Simulation summary

DFT-r2SCAN predicts that WMo2N3 (space group P-6m2) has a volume of 10.0 Å³ per atom.
DFT-r2SCAN predicts that 2H-GaSb (2 GPa) has a crystal density of 5.712 g/cc, an average nearest-neighbor distance of 2.622 Å and a d_min(Ga–any atom) of 2.622 Å. In the lab, GaSb (sphalerite, F-43m) at ambient pressure shows a density of 5.619 g/cm³.
PET-OMAD-S (machine-learned potential) predicts that Ti3MoN2 (space group Imm2, No. 44) (ε_biax = -3% in the (001) plane) has a volume of 11.7 Å³ per atom.
DFT-PBEsol gives ZrSi3O8 (space group Immm, No. 71) a volume of 9.1 Å³ per atom.
SCAN predicts that Al6P2As3Sb (space group P3m1) (remark: doubtful: it includes the strain energy of another functional's geometry) has a formation energy from the elements of -0.25 eV atom⁻¹.
PBE+U gives CsRb3V2F12 (space group P-4m2) a volume of 19.6 Å³ per atom.
DFT-PBEsol predicts that GeSi3C4 (space group P3m1, No. 156) (fixed PbSi3C4 cell) (remark: without LO-TO splitting) has a highest optical phonon frequency at Γ of 777 cm⁻¹.
DFT-r2SCAN gives Hf2Sn2S7Te (space group Cm, No. 8) a volume of 24.7 Å³ per atom.
PET-MAD-S 1.6 (machine-learned potential) predicts that Ag6SnBi (space group Pmm2, No. 25) (remark: without LO-TO splitting) has a highest optical phonon frequency at Γ of 141 cm⁻¹.
DFT-PBEsol predicts that TiPtSi (space group Pnma) (+2% biaxial strain in the (001) plane) has a distance from titanium to the furthest atom in its first coordination sphere of 3.387 Å and a strain perpendicular to the (001) plane of -1.374 %.
DFT (LDA) predicts that a sheet of Ge2PBr (-1.2% biaxial strain in its plane) has a CBM depth below vacuum of 4.69 eV.
DFT-PBE predicts that B3AsSb2 (space group P3m1, No. 156) has a directionally averaged hole effective mass (harmonic mean) of 0.284 m0.
DFT-PBE predicts that hexagonal delafossite YCuO2 (12 GPa) has a static εr of 9.8.
WC gives PtAu (space group R-3m, No. 166) a mean density of states in a window of roughly ±0.2 eV centred on EF of 0.612 states/eV per atom and a Fermi velocity averaged over the Fermi surface of 6.168 10⁵ m/s.
rev-vdW-DF2 gives Nb3Co3SnGeSi2 (space group Pm, No. 6) (uniaxial strain ∥ [100]: -1%) a mean density of states in a window of roughly ±0.2 eV centred on EF of 0.816 states/eV per atom.
PET-OMat-S (machine-learned potential) gives HfMoN2 (space group P-6m2, No. 187) (uniaxial strain ∥ [1-100]: -0.8%) a volume of 12.6 Å³ per atom.